{"compound": "BaMnPtO6", "space_group": "P312", "method": "DFT-r2SCAN", "heat of formation [eV atom⁻¹]": -1.60}
{"compound": "Ni5ZnB2", "space_group": "Immm", "method": "DFT-r2SCAN", "heat of formation [eV atom⁻¹]": -0.23}
{"compound": "K2TlAgCl6", "space_group": "P21/c", "method": "r²SCAN+rVV10", "heat of formation [eV atom⁻¹]": -1.48}
{"compound": "CaAg2Sb2", "space_group": "Cmcm", "method": "DFT-r2SCAN", "heat of formation [eV atom⁻¹]": -0.42}
{"compound": "DyOs2Si2", "space_group": "I4/mmm", "method": "DFT-r2SCAN", "heat of formation [eV atom⁻¹]": -0.80}
{"compound": "CsRbGa2Cl8", "space_group": "R-3", "method": "r²SCAN+rVV10", "heat of formation [eV atom⁻¹]": -1.82}
{"compound": "FrCmTe2", "space_group": "R-3m", "method": "r²SCAN+rVV10", "heat of formation [eV atom⁻¹]": -1.54}
{"compound": "Y3Mg3IrCuGa", "space_group": "P-6", "method": "DFT-r2SCAN", "heat of formation [eV atom⁻¹]": -0.50}